Mg5ZnO6 in P4/mmm, Au substituting for Zn, 1 in 4 / HSE06 hybrid DFT (remark: doubtful) / net spin moment of the cell: 0.000 μB / largest spin moment on one atom: 0.000 μB
La3MnGaS7 in P63, neutral hydrogen at an interstitial site, calculated in a cell of 24 atoms / r²SCAN+rVV10 (remark: not the ground state) / net spin moment of the cell: 9 μB / largest spin moment on one atom: 4.196 μB
Na2MgZrSe4 in P2/m, neutral magnesium monovacancy, calculated in a cell of 32 atoms / vdW-DF-C09 / net spin moment of the cell: 0.002 μB / largest spin moment on one atom: 0.000 μB
Cs3Au2I in P4/mmm, sulfur-for-iodine substitution, sublattice concentration 1/4 / DFT (PBEsol) (remark: doubtful: the moment doesn't fit the electron count, so bands are partly filled on this k-mesh) / net spin moment of the cell: 0.778 μB / largest spin moment on one atom: 0.321 μB
MoInF6 in R-3, niobium-for-molybdenum substitution, sublattice concentration 1/4 / DFT (PBEsol) (remark: doubtful: two programs disagree under PBEsol) / net spin moment of the cell: 11 μB
Ba2CdS3 in Pnma, phosphorus-for-sulfur substitution (site 1 of 3), sublattice concentration 1/24 / DFT (PBEsol) / net spin moment of the cell: 1 μB / largest spin moment on one atom: 0.435 μB
Al7As2Sb5 in P1, neutral Sb-on-Al antisite (site 7 of 7), 42-atom cell / BLYP (remark: doubtful) / net spin moment of the cell: 0.166 μB / largest spin moment on one atom: 0.023 μB
BaSr2GaO4F in I4/mcm, lead-for-gallium substitution, sublattice concentration 1/4 / DFT (PBEsol) / net spin moment of the cell: 1 μB / largest spin moment on one atom: 0.171 μB
LiVN2 in I-42d, neutral lithium monovacancy, calculated in a cell of 40 atoms / DFT (PBEsol) (remark: doubtful) / net spin moment of the cell: 0.374 μB / largest spin moment on one atom: 0.027 μB
wurtzite ZnSe in P63mc, scandium-for-zinc substitution, sublattice concentration 1/24 / r²SCAN+D3(BJ) (remark: doubtful: the moment doesn't fit the electron count, so bands are partly filled on this k-mesh) / net spin moment of the cell: 0.750 μB / largest spin moment on one atom: 0.466 μB
CdGa2O4 in P-42m, neutral cadmium monovacancy, calculated in a cell of 28 atoms / DFT (PBEsol) / net spin moment of the cell: 2 μB / largest spin moment on one atom: 0.407 μB
Ca2MnSbO6 in C2/m, As substituting for Sb, 1 in 4 / r²SCAN+rVV10 (remark: not the ground state) / net spin moment of the cell: 16 μB / largest spin moment on one atom: 3.411 μB
cubic BaZrO3 in Pm-3m, tungsten-for-zirconium substitution, sublattice concentration 1/8 / DFT (PBEsol) (remark: doubtful: the moment doesn't fit the electron count, so bands are partly filled on this k-mesh) / net spin moment of the cell: 1.333 μB / largest spin moment on one atom: 0.536 μB
CaZnPH in P63mc, neutral hydrogen monovacancy, calculated in a cell of 32 atoms / DFT-LDA (remark: doubtful: the moment doesn't fit the electron count, so bands are partly filled on this k-mesh) / net spin moment of the cell: 0.886 μB / largest spin moment on one atom: 0.297 μB
BaGa4O7 in Pmn21, lead-for-gallium substitution (site 2 of 2), sublattice concentration 1/16 / AM05 / net spin moment of the cell: 1 μB / largest spin moment on one atom: 0.260 μB
NiWO4 in P2/c, gadolinium-for-tungsten substitution, sublattice concentration 1/4 / r2SCAN meta-GGA (remark: not the ground state; doubtful) / net spin moment of the cell: 12 μB
Ruddlesden-Popper Ba2ZrO4 in I4/mmm, tantalum-for-barium substitution, sublattice concentration 1/10 / r²SCAN+D3(BJ)-ATM / net spin moment of the cell: 3 μB / largest spin moment on one atom: 0.101 μB
Li5HF4 in R-3m, neutral lithium monovacancy (site 2 of 3), calculated in a cell of 40 atoms / TASK / net spin moment of the cell: 1.001 μB / largest spin moment on one atom: 0.138 μB
B4P2AsSb in R3m, neutral Sb vacancy, 72-atom cell / DFT (PBEsol) / net spin moment of the cell: 0.999 μB / largest spin moment on one atom: 0.319 μB
SrZrO3 in C2/m, neutral strontium monovacancy, calculated in a cell of 40 atoms / MS-B86bl (remark: doubtful: the moment doesn't fit the electron count, so bands are partly filled on this k-mesh) / net spin moment of the cell: 1.085 μB / largest spin moment on one atom: 0.220 μB
PbFe2P4O14 in P-1, neutral lead-on-iron antisite (site 2 of 2), calculated in a cell of 42 atoms / optB88-vdW (remark: not the ground state) / net spin moment of the cell: 14 μB / largest spin moment on one atom: 4.043 μB
orthorhombic perovskite SrHfO3 in Pnma, calcium-for-hafnium substitution, sublattice concentration 1/8 / r2SCAN meta-GGA / net spin moment of the cell: 2 μB / largest spin moment on one atom: 0.215 μB
Zn8SeTe7 in P3m1, neutral Zn vacancy (site 3 of 8), 48-atom cell / DFT (PBEsol) (remark: doubtful) / net spin moment of the cell: 0.336 μB / largest spin moment on one atom: 0.049 μB
Li2Cu2TeO6 in C2/m, cadmium-for-lithium substitution, sublattice concentration 1/8 / BEEF-vdW (remark: doubtful) / net spin moment of the cell: 0.055 μB / largest spin moment on one atom: 0.524 μB
CaMg5P4 in P-3m1, neutral phosphorus monovacancy (next to 7 Mg), calculated in a cell of 40 atoms / DFT (PBEsol) (remark: doubtful) / net spin moment of the cell: 0.978 μB
KNaMg2P2 in P4mm, neutral P vacancy (site 2 of 2), 24-atom cell / DFT-LDA (remark: doubtful) / net spin moment of the cell: 0.000 μB / largest spin moment on one atom: 0.000 μB
P2WO8 in C2/m, silicon-for-phosphorus substitution (site 2 of 2), sublattice concentration 1/8 / rVV10 (remark: doubtful: the cell isn't fully relaxed) / net spin moment of the cell: 1 μB / largest spin moment on one atom: 0.274 μB
NaO3Cl in P213, Mg substituting for Na, 1 in 8 / TASK / net spin moment of the cell: 0.999 μB / largest spin moment on one atom: 0.117 μB
vacancy-ordered double perovskite Cs2PtI6, neutral iodine monovacancy, calculated in a cell of 36 atoms / DFT-LDA (remark: doubtful: the moment doesn't fit the electron count, so bands are partly filled on this k-mesh) / net spin moment of the cell: 0.723 μB / largest spin moment on one atom: 0.278 μB
CaLa2CoO6 in R-3, zirconium-for-lanthanum substitution, sublattice concentration 1/8 / HSE06 hybrid DFT / net spin moment of the cell: 3 μB / largest spin moment on one atom: 1.007 μB
BaSn2F5I in Pmma, oxygen-for-fluorine substitution (site 3 of 3), sublattice concentration 1/20 / WC (remark: doubtful: the moment doesn't fit the electron count, so bands are partly filled on this k-mesh) / net spin moment of the cell: 0.666 μB / largest spin moment on one atom: 0.217 μB
CaCoCuGe2 in I-4m2, neutral germanium-on-copper antisite, calculated in a cell of 25 atoms / r2SCAN meta-GGA (remark: doubtful) / net spin moment of the cell: 6.852 μB